Compound; Space group; System; Method; Remark; Length of the most stretched Mo–Mo bond at 6% mean linear strain [angstrom]; Length of the most stretched Mo–Mo bond at 8% mean linear strain [angstrom]; Length of the most stretched Mo–Mo bond at 10% mean linear strain [angstrom]; Length of the most stretched Mo–Mo bond at 12% mean linear strain [angstrom]; Length of the most stretched Mo–Mo bond at 14% mean linear strain [angstrom]; Length of the most stretched Mo–Mo bond at 16% mean linear strain [angstrom]
cubic molybdenum; No. 229; equitriaxial tensile stress state; r2SCAN; past the first instability in r2SCAN; 2.893; 2.948; 3.002; 3.057; 3.111; 3.166